Computed values

## Cd6Te5Se [P31m]
PBE0@PBE results
calculated E_gap: 1.93 eV

## Si2GeN4 [P21/m], (010) surface, 5.9 Å film
DFT-PBE results
electron affinity (EA): 4.41 eV